DFT results

Crystal & Space group & Case & Method & Remark & Formation energy relative to that of off-center Ta on Co's site [eV] & Relative formation energy of Ta (most stable site = 0) under extreme Co-rich conditions, at which a native defect forms at no energy cost [eV] & Relative formation energy of Ta (most stable site = 0) under extreme Si-rich conditions, at which a native defect forms at no energy cost [eV] & E$_{f}$ − E$_{f}$,min for Ta sites at mid-range chemical potentials [eV] \\
\hline
CoSi$_{2}$ & No. 225 & V$_\text{Co}$-Ta$_\text{i}$ associate, in a hole beside the vacant site & RPBE & not checked against measurements; probably only metastable against splitting into two defects & -0.38 & 1.57 & 0.61 & 1.06 \\